Computed values

Cu2GaAlSe2S2 (space group C2) | r2SCAN+rVV10 | shear modulus of elasticity 35 GPa | tensile modulus 91 GPa
manganese gallium tantalum oxide (Mn2GaTaO6) (space group R3) | r2SCAN+U | shear modulus of elasticity 81 GPa | tensile modulus 213 GPa
ScIr2In (space group P4/mmm) | r2SCAN meta-GGA | shear modulus of elasticity 74 GPa | tensile modulus 196 GPa
strontium calcium indium nitride (SrCaInN) (space group Cmcm) | r2SCAN meta-GGA | shear modulus of elasticity 29 GPa | tensile modulus 70 GPa
La4Pt3Te (space group Cmcm) | r2SCAN meta-GGA | shear modulus of elasticity 24 GPa | tensile modulus 65 GPa
silver aluminum oxide (AgAl5O8) (space group F-43m) | r2SCAN+rVV10 | shear modulus of elasticity 58 GPa | tensile modulus 159 GPa
vanadium molybdenum oxide (V2Mo2O11) (space group C2/c) | r2SCAN+U | shear modulus of elasticity 7 GPa | tensile modulus 18 GPa
Fe4Ni (space group Fmmm) | r2SCAN+rVV10 | shear modulus of elasticity 59 GPa | tensile modulus 159 GPa
Pr-Ga-Al compound PrGa2Al2 (space group I4/mmm) | r2SCAN meta-GGA | shear modulus of elasticity 33 GPa | tensile modulus 87 GPa
Rh-Al compound RhAl2 (space group Fd-3m) | r2SCAN meta-GGA | shear modulus of elasticity 67 GPa | tensile modulus 173 GPa
LaI3 (space group Cmcm) | r2SCAN+rVV10 | shear modulus of elasticity 12 GPa | tensile modulus 30 GPa
Ni7Pd5 (space group C2/m) | r2SCAN meta-GGA | shear modulus of elasticity 66 GPa | tensile modulus 177 GPa
Ba4O3(OH)2 (space group P-3m1) | r2SCAN meta-GGA | shear modulus of elasticity 14 GPa | tensile modulus 38 GPa
Bi7IrSb24S48 (space group P1) | r2SCAN+D4 | shear modulus of elasticity 16 GPa | tensile modulus 39 GPa
RhIr4 (space group I4/m) | r2SCAN+rVV10 | shear modulus of elasticity 232 GPa | tensile modulus 576 GPa
chromium selenide (CrSe2) (space group P-3m1) | r2SCAN+U+rVV10 | shear modulus of elasticity 20 GPa | tensile modulus 52 GPa
ZrNb7Ga24 (space group P4/mmm) | r2SCAN meta-GGA | shear modulus of elasticity 99 GPa | tensile modulus 237 GPa
Mg2ZnSeS2 (space group Cmc21) | r2SCAN+rVV10 | shear modulus of elasticity 22 GPa | tensile modulus 60 GPa
niobium sulfide (Nb14S5) (space group Pnma) | r2SCAN+rVV10 | shear modulus of elasticity 91 GPa | tensile modulus 237 GPa
La-Rh-In compound LaRhIn (space group P-62m) | r2SCAN meta-GGA | shear modulus of elasticity 26 GPa | tensile modulus 71 GPa
CuGePS (space group Pca21) | r2SCAN+rVV10 | shear modulus of elasticity 47 GPa | tensile modulus 119 GPa
cesium tungsten fluoride (CsWF7) (space group Pa-3) | r2SCAN+U | shear modulus of elasticity 7 GPa | tensile modulus 18 GPa
Cd2SeS (space group P-4m2) | r2SCAN meta-GGA | shear modulus of elasticity 16 GPa | tensile modulus 44 GPa
Fe-Co-In compound Fe2Co2In (space group R-3m) | r2SCAN meta-GGA | shear modulus of elasticity 75 GPa | tensile modulus 194 GPa
KCdGeAs2 (space group P-1) | r2SCAN+rVV10 | shear modulus of elasticity 18 GPa | tensile modulus 46 GPa
scandium zirconium arsenide (ScZrAs2) (space group I41/amd) | r2SCAN meta-GGA | shear modulus of elasticity 68 GPa | tensile modulus 169 GPa
CeSiO (space group R-3m) | r2SCAN meta-GGA | shear modulus of elasticity 51 GPa | tensile modulus 126 GPa
Ta3CoAl2C (space group Fd-3m) | r2SCAN meta-GGA | shear modulus of elasticity 169 GPa | tensile modulus 407 GPa
V-Co compound V2Co (space group I4/mmm) | r2SCAN meta-GGA | shear modulus of elasticity 58 GPa | tensile modulus 158 GPa
Hf-Os-Cu compound Hf3OsCu2 (space group P-3m1) | r2SCAN meta-GGA | shear modulus of elasticity 65 GPa | tensile modulus 171 GPa
Cu16Zn7CrSn8S32 (space group C2) | r2SCAN meta-GGA | shear modulus of elasticity 29 GPa | tensile modulus 77 GPa
BaSi2B2O8 (space group Pnma) | r2SCAN meta-GGA | shear modulus of elasticity 60 GPa | tensile modulus 142 GPa